First-principles data

Formula  Case  Method  Remark  Result
Si$_{3}$N$_{4}$ on (111) silicon  N atom (bonded to 3 Si at 1.76 to 1.77 Å; 3.4 Å from the defect's centre; 0.7 Å into the amorphous Si3N4 from the interface) at an N vacancy (charge 0; spin moment 1 μB; 1.2 Å into the amorphous Si3N4 from the interface) in a stack  PBEsol ΔSCF on HSE06 geometries  atoms' shifts narrowly missed their lab check; one small model of the interface  initial-state part of the N 1s shift (relative to the same atom without the defect) -0.07 eV; final-state (screening) part of the N 1s shift (relative to the same atom without the defect) -0.15 eV
α-cristobalite SiO$_{2}$(101) surface with 4.9 single silanol groups per nm²  N atom (in C4H11N2Sb; bonded to 2 C and Sb) of the adsorbed product of the step O-Sb(NMe2)2* + H → O-Sb(NMe2)(NMeCH2)* + H2 (earlier: Sb(NMe2)3 binds at O-H and loses NMe2 as HNMe2), coverage = 0.61/nm2  r²SCAN ΔSCF on r²SCAN+rVV10 geometries  not checked against measurements; the product may have lower forms  initial-state part of the N 1s shift (relative to N bonded to 2 C and Sb in gaseous Sb(NMe2)3) 1.94 eV
unfunctionalized (0001) face of hexagonal La$_{2}$O$_{3}$  N atom (bonded to 2 C and Hf, and to La of the surface; one of 3 alike) of intact adsorbed Hf(NMe2)4, coverage = 0.83/nm2  r²SCAN ΔSCF on r²SCAN+rVV10 geometries  not checked against measurements  initial-state part of the N 1s shift (relative to N bonded to 2 C and Hf in gaseous Hf(NMe2)4) 0.46 eV
bare TiN(100) surface  N atom (bonded to 2 C and Ta; N-C 1.44 to 1.46 Å, N-Ta 2.05 Å) of intact adsorbed Ta(NMe2)5, coverage = 0.86/nm2  r²SCAN ΔSCF on r²SCAN+rVV10 geometries  not checked against measurements  initial-state part of the N 1s shift (relative to N bonded to 2 C and Ta in gaseous Ta(NMe2)5, a mean over 5 such atoms, after adding the adsorbate-free surface's work function) 0.48 eV
GaN(0001) with an overlayer of Al$_{2}$SiO$_{5}$  N atom (bonded to 4 Ga at 1.92 to 2.00 Å; 2.0 Å from the defect's centre; 1.5 Å into the GaN from the interface at the Ga face (0001) of GaN) at a Ga dangling bond (backed by three N) (charge 0; spin moment 1 μB; 0.8 Å into the GaN from the interface at the Ga face (0001) of GaN) in a stack  PBEsol ΔSCF on HSE06 geometries  atoms' shifts narrowly missed their lab check; one small model of the interface  initial-state part of the N 1s shift (relative to the mean line inside the GaN without the defect) 0.07 eV; final-state (screening) part of the N 1s shift (relative to the mean line inside the GaN without the defect) -0.05 eV